Simulation summary

compound & system & functional & remark & result \\
\hline
amorphous InGaZnO4 & O atom (bonded to 2 Ga and 1 Zn; 2.87 Å from the defect) at interstitial H (charge -1; as H on metal; nearest metals In at 1.8 Å, In at 2.2 Å, Zn at 2.4 Å, Ga at 3.1 Å and Ga at 3.3 Å) & r2SCAN & such values missed their lab check; a learned potential made the glass; usually not the lowest form at this charge; includes a lasting rearrangement of the glass & quadrupole coupling C_Q of ¹⁷O 5.93 MHz; field-gradient asymmetry η 0.35 \\
amorphous In-Zn oxide (In:Zn = 1:2) & O atom (bonded to 1 In and 3 Zn at 1.96 to 2.18 Å), defect-free, quenched sample 5 & LAK on r2SCAN geometries & such values missed their lab check; a learned potential made the glass & quadrupole coupling C_Q of ¹⁷O 3.06 MHz \\